Computed values

Compound; Symmetry; System; Theory; Remark; ΔE_sub [eV]
tetragonal PdAl5; I4/mcm, #140; indium replacing palladium (In_{Pd}), 1 in 8; mBEEF; doubtful: it includes the strain energy of another functional's geometry; 4.1
tetragonal Hf2Pd9Sn; P4/mmm, #123; tantalum replacing hafnium (Ta_{Hf}), 1 in 4; r2SCAN+SOC; doubtful: it includes the strain energy of another functional's geometry; 1.8
L21 TaCo2Al; -; lead replacing aluminum (Pb_{Al}), 1 in 8; AM05; doubtful: it includes the strain energy of another functional's geometry; 2.8
CaZnSbH; R-3m; Ge substituting for Sb, 1 in 8; MACE-MPA-0 (machine-learned potential); -; 0.7
Cs2ZnSnTe4; I-42m; Pb substituting for Sn, 1 in 4; DFT-LDA; doubtful: it includes the strain energy of another functional's geometry; 0.6
CuAl2-type Ta2Ni; I4/mcm; In substituting for Ni, 1 in 8; r2SCAN+rVV10; -; 2.2
1T-titanium disulfide; -; selenium replacing sulfur (Se_{S}), 1 in 18; rVV10; -; 0.5
monoclinic Sn2Si6C7Ge; Cm, #8; boron replacing carbon (B_{C}) (site 2 of 7), 1 in 14; r²SCAN; -; 0.0
tetragonal ordered ZnS0.2Se0.8; I-4, #82; tellurium replacing selenium (Te_{Se}), 1 in 16; r2SCAN+D3(BJ); doubtful: it includes the strain energy of another functional's geometry; 0.8
L12 VCo3; -; palladium replacing cobalt (Pd_{Co}), 1 in 24; GGA-PBEsol; -; 0.4
monoclinic In3Ga3S2Te4; Cm, #8; selenium replacing sulfur (Se_{S}) (site 1 of 2), 1 in 6; HSE06+D3(BJ); -; 0.2
orthorhombic copper germanium sulfide; Imm2, #44; bismuth replacing germanium (Bi_{Ge}), 1 in 5; r²SCAN; -; 0.6
tetragonal LaAg6Al2; P4/mmm, #123; germanium replacing aluminum (Ge_{Al}), 1 in 8; r²SCAN; -; -0.4
zinc-blende beryllium selenide; -; germanium replacing selenium (Ge_{Se}), 1 in 27; BEEF-vdW; doubtful; 4.4
Ti4CP2N; P-3m1; Sb substituting for P, 1 in 8; PET-MAD-S 1.6 (machine-learned potential); -; 2.6
trigonal ordered Sr0.5Ca0.5AuSn; P-3m1, #164; barium replacing strontium (Ba_{Sr}), 1 in 6; HSE; -; -0.1
rhombohedral MnB2GeO6; R-3, #148; silicon replacing boron (Si_{B}), 1 in 8; r²SCAN; -; 2.2
CdHgSSe; Pm; Bi substituting for Cd (site 1 of 2), 1 in 8; GGA-PBEsol; doubtful; 1.6
trigonal MgCd5S4Te2; P3m1, #156; bromine replacing tellurium (Br_{Te}) (next to 4 Cd), 1 in 8; GGA-PBEsol; -; -0.2
Sb2Se2Te; R3m; Cu substituting for Sb (next to 3 Se and 3 Te), 1 in 14; r2SCAN+rVV10; -; 1.0
tetragonal Y2PdIn8; P4/mmm, #123; tin replacing indium (Sn_{In}) (site 1 of 3), 1 in 24; HSE; -; 0.0
rhombohedral K2SrBe2F8; R-3m, #166; magnesium replacing beryllium (Mg_{Be}), 1 in 8; MACE-MPA-0 (machine-learned potential); -; 0.6
Ti2ZnN MAX phase; -; aluminum replacing zinc (Al_{Zn}), 1 in 8; GGA-PBEsol; -; -0.6
KLiS; P63/mmc; Cl substituting for S, 1 in 8; r2SCAN+D4; -; 1.3
triclinic ordered CdS0.2Se0.2Te0.6; P1, #1; indium replacing cadmium (In_{Cd}) (next to 1 S, 2 Se and 1 Te), 1 in 15; HSE; doubtful: it includes the strain energy of another functional's geometry; 1.1
orthorhombic LiScTi2O6; Pmc2_1, #26; lead replacing lithium (Pb_{Li}), 1 in 4; r²SCAN; -; 4.4
tetragonal Ca2Pt3PdAl4; P-4m2, #115; iridium replacing platinum (Ir_{Pt}) (4-fold site), 1 in 12; GGA-PBEsol; -; 0.6
Hf3Co2Zn3; P31m; Ni substituting for Co, 1 in 6; HSE; -; -0.7
MgYCu2; Fm-3m; Ti substituting for Y, 1 in 8; PET-OMat-S (machine-learned potential); -; 0.4
monoclinic ordered CuAlS1.5Te0.5; C2, #5; arsenic replacing tellurium (As_{Te}), 1 in 4; PET-OMat-S (machine-learned potential); -; 0.5
YbBi2O4I; P4/mmm; N substituting for O, 1 in 16; r2SCAN+D3(BJ); -; 4.8
orthorhombic Ba2Au4AgSi3; C222, #21; zinc replacing silicon (Zn_{Si}) (5-fold site), 1 in 9; GGA-PBEsol; -; 0.1